First-principles data

According to LAK on r²SCAN geometries, InAlP2:Ge (space group P-4m2) with Ge substituting 3.12% of P, [Ge_P] = 6.8×10²⁰ cm⁻³ (non-SOC calculation, ordered alloy host at its undoped r2SCAN lattice constants, periodic neutral impurity array) (remark: not checked against measurements) has a Ge character at the bottom of the conduction band of 1.0 % and a CBM exchange splitting ΔEex (minority − majority) of 0.012 eV.